Calculations on a Ga vacancy decorated with 3 H atoms near the Al2SiO5/GaN(0001) interface (interface 1 (Al2SiO5 on Ga-polar GaN(0001)), 3.5 Å into the GaN) with HSE06 hybrid DFT (remark: one site in one model; a metastable level; this method missed its lab check) yield a +1/0 trap level above the GaN valence band edge of 0.48 eV. Calculations on an ordered monolayer of the thiol C18H38S (R-SH → RS* + H*, R = octadecyl, H* on a surface anion) on clean RuO2(110) surface (3.4 molecules/nm², 2 per cell) with rev-vdW-DF2 (remark: r2SCAN+rVV10's magnetism here may be an artefact; without spin, though the layer may be magnetic) yield a no. of gauche bonds in tails of 0 per cell, a mean number of adsorbate–substrate bonds of 1 per molecule and a mean S_ads–Ru_surf bond length of 2.31 Å. Calculations on C_O + H near the interface of amorphous Al2O3 on amorphous InGaZnO4 (3.5 Å deep in a-InGaZnO4, measured from interface 2) with HSE06 hybrid DFT (remark: one site in one model) yield a total spin magnetisation in charge state +1 of 0.00 μ_B. Calculations on the reaction O(surface) + Cl2(g) → 2 Cl(surface) + 1/2 O2(g) on initially bare hexagonal La2O3(0001), after replacing 1.7 O per nm² by 2 Cl each (1.20 nm² cell) with HSE06//r2SCAN+rVV10 (remark: not checked against measurements) yield an average reaction energy from zero to this coverage of -1.87 eV. With HSE06 on r2SCAN geometries, we obtain for an O atom (of a hydroxyl; neighbours In at 2.16 Å (which has 5 O), In at 2.36 Å (7 O), In at 2.47 Å (6 O); H at 0.979 Å; 0.98 Å from the defect) at interstitial H (charge +1; as a hydroxyl; nearest metals In at 2.7 Å, In at 2.7 Å, In at 2.8 Å, In at 2.9 Å and In at 3.0 Å) in amorphous In-Ga oxide (In:Ga = 3:1) (remark: such values missed their lab check; a learned potential made the glass; includes a lasting rearrangement of the glass) a C_Q(¹⁷O) of -5.52 MHz and an electric-field-gradient (EFG) asymmetry η of 0.65. With HSE06-D3//r2SCAN+rVV10, we obtain for trisilylamine adsorbed on bare β-Si3N4(0001) (intact molecule, surface coverage 0.67 nm^-2) (remark: not checked against measurements; the surface is metastable, as it has a lower form; at best metastable, as a reacted form is lower in r2SCAN+rVV10) an adsorption energy E_ads (negative = exothermic) of -2.94 eV. With ωB97M-V/C-PCM//B3LYP-D4, we obtain for the aqueous cleavage of the Si-O bond of SiF2-O in the ring SiF2O(SiH2O)4 (a cluster model of SiO2) by HF (3 further explicit waters, etchant at 1 mol/L, associative path) (remark: this method missed its lab check) a product-complex free energy at 25 °C, referenced to the free reactants of 37.0 kJ/mol. Calculations on an O atom (bonded to 2 In and 2 Ga; to 1 In and 2 Ga without the defect; 2.76 Å from the defect) at an O vacancy with one H 2.8 Å away (charge -1; as H on metal; the missing O was bonded to 3 In; the metals nearest to the vacant site are In at 1.6 Å, In at 1.8 Å, In at 2.3 Å, In at 3.2 Å and Ga at 3.6 Å) in amorphous 3:1:1 indium-gallium-zinc oxide with HSE06 on r2SCAN geometries (remark: such values missed their lab check; a learned potential made the glass; it may ionize in a larger cell; metals trap two of the electrons, and in HSE06 such forms are almost never as stable as charge +1) yield a C_Q(¹⁷O) of 2.94 MHz. With r2SCAN+rVV10, we obtain for the reaction Si-N + CH3OH → Si-OCH3 + H-N of one molecule with one Si-N bond in amorphous SiBCN containing 8 atomic percent hydrogen (modeled as Si28B24N54C8H10) (attack on Si bonded to 4 N, cleaving one typical 1.79 Å bond to N that links 3 Si, at 114° and 132° to that bond) (remark: not checked against measurements; the glass is a bond-switching model; this glass's gap and easiest reactions may be those of defects) a ΔE(free molecule + empty glass → pre-reaction complex) of -0.72 eV. With r2SCAN on HSE06 geometries, we obtain for a vacant oxygen site complexed with niobium substituting for zirconium (VO–NbZr) in monoclinic zirconia (charge +2, spin 1/2, on the O site with 3 Zr at a mean 2.09 Å, about C1 symmetry, nucleus: Zr with 6 O at 2.04 to 2.24 Å, 3.57 Å from the atom with the most spin) (remark: hardly checked against measurements for such a metal; the isotropic part lacks core polarization; in a test radical the isotropic part was over 25% off the all-electron value) a Zr-91 spin-dipolar hyperfine constant A_dip (A∥ = A_iso + 2A_dip) of -2.66 MHz. Calculations on nitrogen substituting for oxygen (NO) in B1 magnesium oxide (Cs-symmetric defect, net charge +4) with HSE06 at r2SCAN's lattice yield a mean N–O distance (defect N to 2 O neighbours) of 1.361 Å. Calculations on an ordered monolayer of the phosphonic acid C10H6F17O3P (R-PO(OH)2 → RPO3* + H2, R = 1H,1H,2H,2H-perfluorodecyl) on bare Ta(110) with BEEF-vdW on rev-vdW-DF2 geometries (remark: this kind of calculation missed its lab check) yield an optimal packing density among 2.61, 3.26 and 3.72 (lowest energy per molecule) of 3.26 molecules/nm². With r2SCAN molecular dynamics, we obtain for the recoil ejection of H2O from the surface of rearranged form of amorphous HfO2 with F, then modified (added HF: 1.7 per nm²) (1.19 nm² cell, 0 K, one simulation of a 1.717 eV kick along the outward normal to the whole H2O unit, which is anchored by 1 O-Hf bond and whose O sits 0.58 Å below the top atom) (remark: may be off, as the trajectory didn't conserve energy well; a learned potential made the glass) a Δz(H2O, t = 13.3 fs) of 0.54 Å, a Δz(H2O, t = 28.3 fs) of 1.02 Å, a Δz(H2O, t = 47.8 fs) of 1.52 Å and a Δz(H2O, t = 71.8 fs) of 2.00 Å. With detailed balance with unit sticking on optB88-vdW//rev-vdW-DF2, we obtain for Ru(Me-amd)2(CO)2 adsorbed on Al/Ru-terminated RuAl(110) (Me-amd: N,N'-dimethylacetamidinate) (remark: the same calculation in rev-vdW-DF2 missed its lab check on binding energies; some starts fell apart, so it may be short-lived) a log10(k_des/s⁻¹) at 200 °C of -18.5, a log10(k_des/s⁻¹) at 300 °C of -10.8 and a log10(k_des/s⁻¹) at 400 °C of -5.4. Calculations on the transition state of the gas-phase ligand exchange InF3 + SiH(CH3)3 → InHF2 + SiF(CH3)3 (singlet path) with ωB97X-D3(BJ) yield a r(In–F) for the bond being broken of 2.07 Å, a Mayer bond order of the scissile indium–fluorine bond of 0.43, a r(Si–H) for the bond being broken of 1.77 Å, a Mayer bond order of the scissile silicon–hydrogen bond of 0.45, a length of the developing indium–hydrogen bond of 1.80 Å and a Mayer's bond order for the nascent indium-hydrogen bond of 0.50. With DD-PBE0 on HSE06 geometries, we obtain for Zn on Ga's site next to a vacancy of Ga in wurtzite GaN (P63mc) (charge -1, spin 3/2, about C1 symmetry, nucleus: Ga with 4 N at 1.93 to 1.95 Å, 5.16 Å from the atom with the most spin) a net spin within the atom's Voronoi cell of -0.002 electrons. Calculations on an In atom (bonded to 6 O; 2.54 Å from the defect) at interstitial H (charge +1; as a hydroxyl; nearest metals In at 2.5 Å, In at 2.6 Å, In at 2.6 Å, In at 3.0 Å and In at 3.4 Å) in amorphous In2O3 with LAK on r2SCAN geometries (remark: such values missed their lab check, which had only other elements; a learned potential made the glass; the sign means little, as η is near 1) yield a ¹¹⁵In quadrupole coupling C_Q (eQV_zz/h) of -60 MHz. Calculations on an O vacancy with added F near the interface of monoclinic HfO2(001) on amorphous SiO2 (2.0 Å into the amorphous SiO2 from interface 1) with r2SCAN meta-GGA (remark: one site in one model; not checked against measurements) yield a passivation reaction energy (negative if exothermic) exchanging atoms with F2 molecules (Fermi level at mid-gap of monoclinic HfO2) of -5.07 eV and a passivation reaction energy (negative if exothermic) from HF, releasing 1/2 H2 (Fermi level at mid-gap of monoclinic HfO2) of -2.25 eV. Calculations on the reaction Ni(EtCp)2* → Ni(EtCp)* + (EtCp)* on Ni/Si-terminated NiSi(111) precovered with 1.3 (EtCp) per nm² (periodic surface cell of 1.54 square nanometres) with harmonic transition-state theory on rev-vdW-DF2 (remark: this method missed its lab check on clean surfaces' barriers; any barrier to entering the layer is left out; DFT didn't follow the whole path) yield a log10 of the reactive sticking coefficient at 300 °C, neglecting site blocking by the layer of -1.8. Calculations on I_S-doped wurtzite CdS (P63mc, 2.78% of S sites, 5.5×10²⁰ cm⁻³) (neutral dopants in a periodic supercell, lattice constants fixed at the undoped r2SCAN+rVV10 values, without SOC) with r2SCAN meta-GGA (remark: the same calculation in HSE06 missed its lab check) yield a BM shift (undoped host, RBA, same electron density n) of 1.090 eV, a rigid-band electron optical effective mass of the undoped host at equal carrier density of 0.375 m0 and an unscreened free-carrier plasma energy from rigid filling of the undoped host's conduction bands to the same electron concentration of 1.43 eV. Calculations on a vacant zirconium site complexed with tungsten substituting for hafnium (VZr–WHf) in HZO (Pc, monoclinic) (polar orthorhombic phase, Hf and Zr in alternate (001) planes, charge -1, spin 1/2, about C1 symmetry, nucleus: Zr with 7 O at 2.00 to 2.29 Å, 2.13 Å from the atom with the most spin) with r2SCAN on HSE06 geometries (remark: this charge is never the stable one) yield an e²qQ/h (⁹¹Zr) of 31.6 MHz and a net spin within the atom's Voronoi cell of -0.013 electrons. With r2SCAN with HSE06 band edges + a polaron self-interaction correction, we obtain for Na substituting for Sc in cubic Sc2O3 (Ia-3, cubic) (on the 8a site with 6 O neighbours at a mean 2.12 Å, in the growth that favours it most, with chemical potentials relative to the elements of -2.26 eV for Na and -8.01 eV for Sc) (remark: not checked against measurements) an E_f(q = -1, E_F = E_VBM) of 4.73 eV. With rev-vdW-DF2, we obtain for hexafluorobutadiene adsorbed on bare TiN(111), ending in Ti (intact molecule, surface coverage 1.08 nm^-2) (remark: at best metastable, as a reacted form is lower in r2SCAN+rVV10) a length of the shortest adsorbate-to-surface F-Ti bond of 2.33 Å. Calculations on gaseous TiCl3(acac) (name: (acetylacetonato)trichlorotitanium) with G0W0@ωB97X-D3(BJ)//ωB97X-D3(BJ) (remark: not checked against measurements) yield an electron binding energy of occupied level 13, numbered downward from the highest with degenerate levels taken together of 14.2 eV, an electron binding energy of occupied level 14, numbered downward from the highest with degenerate levels taken together of 14.5 eV, an electron binding energy of occupied level 15, numbered downward from the highest with degenerate levels taken together of 15.2 eV, an electron binding energy of occupied level 16, numbered downward from the highest with degenerate levels taken together of 15.2 eV, an electron binding energy of occupied level 17, numbered downward from the highest with degenerate levels taken together of 15.6 eV and an electron binding energy of occupied level 18, numbered downward from the highest with degenerate levels taken together of 15.8 eV. With ωB97M-V/SMD//B3LYP-D4, we obtain for the aqueous cleavage of the Si-O bond of SiF3-OGe(OH)3 (a cluster model of SiGe's oxide) by water (helped by H3PO4) (3 further explicit waters, etchant at 1 mol/L, associative path) (remark: this method missed its lab check) an electronic energy ΔE of the prereaction complex referenced to the free reactants of -46.6 kJ/mol. With ωB97M-V/SMD//B3LYP-D4, we obtain for the aqueous cleavage of the B-O bond of [BF3-OH]⁻ by HF with H3O⁺ (adduct-free direct pathway, 1 M etchant as a preformed complex, 3 added explicit waters) (remark: this method missed its lab check) a gas-phase electronic contribution to ΔG‡ at 25 °C of 77.7 kJ/mol, a solvation part of ΔG_act (continuum model, T = 25 °C) of 17.6 kJ/mol, a zero-point component ΔE_ZPE of the Gibbs activation energy at 25 °C of -7.7 kJ/mol, a thermal enthalpy contribution to ΔG‡ at 25 °C of 5.8 kJ/mol and a contribution of the entropy of activation to ΔG‡ at 25 °C (−TΔS‡) of -12.3 kJ/mol. With RPBE//r2SCAN+rVV10, we obtain for the reaction Zn(C2H5)2(g) → ZnC2H5* + C2H5* (dissociative adsorption; ZnC2H5 goes to the As atom and C2H5 to the Al atom) at two bonded surface atoms (bare Al and bare As) on clean (110) surface of AlAs (computational cell spanning 1.36 nm^2) (remark: not checked against measurements) a reactant adsorption energy (negative if bound) of 0.28 eV and a ΔE_rxn (separated reactants → product) of -0.66 eV. With PBEsol (partly with r2SCAN force constants) + T-matrix and Boltzmann transport, we obtain for nickel substituting for silicon (NiSi) in 4H-silicon carbide (4H polytype, hexagonal silicon site, q = -2, 2 unpaired spins, without phonon-carrier scattering, defect density 1e20 cm⁻³, orientation-averaged) (remark: the same calculation in r2SCAN missed its lab check on dopants that give free carriers; the defect's scattering is probably a little low; leaves out scattering by the defect's spin or reorientation; from a small supercell, whose images affect the defect strongly; the force constants are rough; sensitive to a small gap between the defect's levels) a κ_L (300 K, defect IFC perturbation only) of 80.3 W/mK. Calculations on C impurity at the Σ5 (210)[001] symmetric tilt grain boundary in face-centered cubic Au (one solute per 0.76 nm² of boundary area) with r2SCAN meta-GGA (remark: only its sign was checked against measurements) yield a Rice-Wang strengthening energy per solute atom (positive = strengthening, negative = embrittling), solute left at its as-cleaved site of -0.29 eV and a ΔW_sep per unit area, no solute redistribution after cleavage of -0.06 J/m^2. With B2GP-PLYP-D3(BJ)//ωB97X-D3(BJ), we obtain for the gas-phase dissociative electron attachment e⁻ + CoCp(CO)(CNMe) → Co(CO)(CNMe)⁻ + Cp (CNMe: methyl isocyanide) (remark: not checked against measurements; the double hybrid and the other functionals disagree; a ground state's spin is unsure) an E_th (thermochemical, 0 K) of 4.21 eV. Calculations on an O atom (bonded to 1 In, 1 Ga and 1 Zn; 3.35 Å from the defect) at an O vacancy holding one H (charge +1; as H on metal; the missing O was bonded to 3 In and 1 Zn; nearest metals In at 2.2 Å, In at 2.3 Å, Zn at 2.5 Å, In at 2.6 Å and Ga at 3.3 Å) in amorphous In-Ga-Zn oxide (In:Ga:Zn = 4:1:1) with r2SCAN meta-GGA (remark: such values missed their lab check; a learned potential made the glass) yield a C_Q(¹⁷O) of 4.49 MHz and an electric-field-gradient (EFG) asymmetry η of 0.42. With r2SCAN+rVV10, we obtain for a surface Si atom (bonded to 3 Co and 3 Si, and to Ti of the adsorbate; level with the adsorbate-free surface's top heavy atom) beside intact adsorbed TiBr4 on uncovered (111) face of CoSi2 with a terminal silicon–cobalt–silicon trilayer (θ = 0.91 nm⁻²) (remark: partly dissociated, with a bond stretched by over 18%; at best metastable, as a reacted form is lower) a shortest Si–Co bond length of 2.23 Å, a longest Si-Co bond distance of 2.28 Å, a shortest Si–Si bond of 2.60 Å, a longest Si-Si bond distance of 2.61 Å and a surface–adsorbate Si–Ti bond length of 3.04 Å.